Compound, Case, Method, Remark, Result
a-SiO2 with a surface OH coverage of 4.1 per nm², "reaction O-H* + RuCpEt(CO)2 → O-Ru(C5H5)(CO)2* + C2H6 (RuCpEt(CO)2 = dicarbonyl(cyclopentadienyl)(ethyl)ruthenium) at a full inhibitor layer of acetic acid (bound by AcOH + OH* → C2H3O2* + H2O; 3.4 per nm²), less one molecule per cell,, 1.45 nm² cell", r2SCAN+rVV10, one patch of a glass that a learned potential made; the slab has a lower form, Bader charge of the reacting O atom at the transition state -1.56 e; Bader charge of the reacting H atom at the transition state 0.37 e; Bader charge of the reacting Ru atom at the transition state 0.91 e; Bader charge of the reacting C atom at the transition state -0.28 e
bare (111) face of platinum, "reaction Hf(NMe2)4 → C8H23HfN4* + H* (by C-H scission; Hf(NMe2)4 = tetrakis(dimethylamido)hafnium) at a full inhibitor layer of butylphosphonic acid (bound by BuPO3H2 → PC4H10O3* + ½ H2; 4.8 per nm²), less one molecule per cell,, 1.67 nm² cell", r2SCAN+rVV10, the reference layer relaxed to a lower form, C–H distance between the reacting atoms in the transition state 1.39 Å; H–Pt distance between the reacting atoms in the transition state 1.89 Å; C–Pt distance between the reacting atoms in the transition state 3.24 Å
wurtzite CoO(0001) with 5.7 bridging OH per nm² (a model of native cobalt oxide), "MoO2Cl2 adsorbed on a full inhibitor layer of acetylacetone (enol) (bound by Hacac + OH* → C5H7O2* + H2O; 2.8 per nm²), less one molecule per cell,, 1.40 nm² cell, gas at 10 Pa", transition-state theory on r2SCAN+rVV10, not checked against measurements; with estimated vibrations, "log₁₀ of the equilibrium fractional surface coverage of the undissociated molecule at 400 °C, reactions excluded 0.0"
"amorphous Si2N2O (1.7 NH2/nm², 3.4 OH/nm², 3.4 NH/nm²)", "tetrakis(dimethylamido)hafnium adsorbed on a full inhibitor layer of (dimethylamino)trimethylsilane (bound by SiMe3(NMe2) + H* → SiC3H9* + C2H7N; 2.5 per nm²), 1.18 nm² cell", optB88-vdW//r2SCAN+rVV10, not checked against measurements; one patch of a glass that a learned potential made; the slab has a lower form, E_ads of the molecule (negative = bound) -0.94 eV
a-HfO2 with a surface OH coverage of 6.7 per nm², "reaction Hf(NEtMe)4 → HfC12H32N4(H)* (in which the surface's O-H bond parts, with what it took from the surface in brackets; Hf(NEtMe)4 = tetrakis(ethylmethylamido)hafnium), 1.19 nm² cell", rev-vdW-DF2//r2SCAN+rVV10, r2SCAN+rVV10 missed its lab check on barriers; one patch of a glass that a learned potential made, energy of the transition state with respect to the separated reactants -1.23 eV
clean (100) surface of TiN, "reaction [C6H5O]* + MoCl5 → Cl* + [C6H5O]MoCl4 at a full inhibitor layer of phenol (bound by phenol → C6H5O* + ½ H2; 5.6 per nm²), less one molecule per cell,, 1.78 nm² cell", r2SCAN+rVV10, "not checked against measurements; from a constrained structure, not a true saddle; the top may be a constrained point on the way into the layer", energy of the transition state with respect to the separated reactants -0.17 eV
"bare Rh(111) vs. amorphous Si3N4, NH2 and NH densities 4.3 and 4.3 nm⁻²", "initial uptake of MoF6 with no inhibitor, precursor at 10 Pa", transition-state theory on r2SCAN+rVV10 (no better than guessing on published processes), "this method missed its lab check on sticking probabilities; first steps on ideal surfaces, not a film's selectivity; one patch of a glass that a learned potential made; the limits are for a further step that takes 1 s or no time; the slab has a lower form; this approach missed its lab check on selectivity", "lower bound on log10 of the ratio of uptake rates, Rh(111) to Si3N4, at 250 °C -2.9; lower bound on log10 of the ratio of uptake rates, Rh(111) to Si3N4, at 400 °C -5.0; lower bound on log10 of the ratio of uptake rates, Rh(111) to Si3N4, at 550 °C -6.0; upper bound of log_10(r_Rh(111)/r_Si3N4), r = uptake rate, at 250 °C 0.2; upper bound of log_10(r_Rh(111)/r_Si3N4), r = uptake rate, at 400 °C 1.0; upper bound of log_10(r_Rh(111)/r_Si3N4), r = uptake rate, at 550 °C 1.7"
bare (110) face of tungsten, "reaction [C6H13F3NSi]* + Hf(NMe2)4 → NMe2* + [C6H13F3NSi]Hf(NMe2)3* (Hf(NMe2)4 = tetrakis(dimethylamido)hafnium) at a full inhibitor layer of (dimethylamino)dimethyl(3,3,3-trifluoropropyl)silane (bound by SiMe2(C2H4CF3)(NMe2) → SiC6H13NF3* + CH3*; 1.3 per nm²), 1.48 nm² cell, gas at 10 Pa", transition-state theory on r2SCAN+rVV10, not checked against measurements; an unconfirmed saddle; other bonds change too; the reference layer relaxed to a lower form; with estimated vibrations, "log10 of the net rate per site in s⁻¹ at 150 °C, for this reaction in the absence of competing ones -23.4; log10 of the net rate per site in s⁻¹ at 250 °C, for this reaction in the absence of competing ones -20.3; log10 of the net rate per site in s⁻¹ at 350 °C, for this reaction in the absence of competing ones -18.1"
a-Al2O3 with a surface OH coverage of 7.2 per nm², "H2 adsorbed on a full inhibitor layer of 2,2,6,6-tetramethyl-3,5-heptanedione (enol) (bound by Hthd + OH* → C11H19O2* + H2O; 1.8 per nm²), 1.11 nm² cell, gas at 10 Pa", transition-state theory on optB88-vdW//r2SCAN+rVV10, r2SCAN+rVV10 missed its lab check on layers' densities and losses; one patch of a glass that a learned potential made; the slab has a lower form, "log₁₀ of the equilibrium fractional surface coverage of the undissociated molecule at 250 °C, reactions excluded -7.9"
bare (0001) face of ruthenium, "reaction Ru(acac)2(CO)2 → Ru(acac)2(CO)* + CO* (Ru(acac)2(CO)2 = bis(acetylacetonato)dicarbonylruthenium) at a full inhibitor layer of acetylacetone (enol) (bound by Hacac → C5H7O2* + ½ H2; 2.5 per nm²), 1.57 nm² cell, gas at 10 Pa", transition-state theory on optB88-vdW//r2SCAN+rVV10, "not checked against measurements; a higher saddle may lie on the way; from a constrained structure, not a true saddle; with estimated vibrations", "Arrhenius activation energy at 250 °C, relative to the adsorbed state 1.34 eV; lg(k/s⁻¹) for the reaction starting from the adsorbed state, 250 °C 0.2; log10(r_fwd / s⁻¹) per site at 250 °C, reverse reaction neglected -6.2"
"amorphous MoO3 with 4.1 OH per nm² (a model of molybdenum's native oxide), carrying the product of O-H* + MoO2(acac)2 → O-MoO2(acac)* + Hacac", "H2 adsorbed, 1.46 nm² cell", r2SCAN+rVV10, one patch of a glass that a learned potential made; the precursor's own reaction is doubtful, nearest-neighbour distance from the molecule's H to surface O 2.78 Å; sum of the Bader net atomic charges over the adsorbed molecule 0.01 e
Cl-passivated Si(100)-2×1 with each dimer atom bonded to one Cl, "MoCl5 adsorbed, 1.18 nm² cell", rev-vdW-DF2//r2SCAN+rVV10, not checked against measurements, E_ads of the molecule (negative = bound) -0.35 eV
bare (110) face of molybdenum, "reaction Mo(CO)6 → Mo(CO)5* + CO* at a full inhibitor layer of acetic acid (bound by AcOH → C2H3O* + O* + ½ H2; 3.9 per nm²), less one molecule per cell,, 1.54 nm² cell", rev-vdW-DF2//r2SCAN+rVV10, not checked against measurements, ΔE_rxn (separated reactants → adsorbed products) -1.48 eV
bare (111) face of copper, "reaction HfCl4 → HfCl4* (between the inhibitors) at a full inhibitor layer of p-toluidine (bound by toluidine → C7H8N* + ½ H2; 4.0 per nm²), less one molecule per cell,, 1.48 nm² cell", optB88-vdW//r2SCAN+rVV10, "not checked against measurements; the inhibitors move aside, over an unknown barrier", ΔE_rxn (separated reactants → adsorbed products) -1.72 eV
β-Si3N4(0001) covered with Cl (6.0 nm⁻²) and NH (6.0 nm⁻²), "bis(ethylcyclopentadienyl)ruthenium adsorbed, 1.50 nm² cell", transition-state theory on ωB97M-V//r2SCAN+rVV10, not checked against measurements, "k_B T² d ln k_des/dT for molecular desorption at 250 °C 0.56 eV; log10[k_des,mol (s⁻¹)] at 150 °C 10.5; log10[k_des,mol (s⁻¹)] at 250 °C 11.7; log10[k_des,mol (s⁻¹)] at 350 °C 12.6"
"hydroxylated (-111) surface of monoclinic ZrO2, with 4.5 bridging OH groups per nm²", "reaction O-H* + MoCl5 → O-MoCl4* + HCl at a full inhibitor layer of butanal (bound by butanal + H* → C4H9O*; 3.0 per nm²), less one molecule per cell,, 1.33 nm² cell, gas at 10 Pa", transition-state theory on r2SCAN+rVV10, not checked against measurements; with estimated vibrations, "log10(A / s⁻¹) for the reaction from the adsorbed state at 400 °C 13.6; lg(k/s⁻¹) for the reaction starting from the adsorbed state, 400 °C 8.8"
"bare TaN(100) (cubic, distorted)", "acetylacetone (enol) adsorbed, 1.54 nm² cell", transition-state theory on optB88-vdW//r2SCAN+rVV10, not checked against measurements; a structure isn't fully relaxed; its electronic state is in doubt; the ideal slab's distortion is peculiar to this cell, "k_B T² d ln k_des/dT for molecular desorption at 250 °C 3.09 eV; log10[k_des,mol (s⁻¹)] at 150 °C -16.7; log10[k_des,mol (s⁻¹)] at 250 °C -9.6; log10[k_des,mol (s⁻¹)] at 350 °C -4.8; log10[k_des,mol (s⁻¹)] at 450 °C -1.4"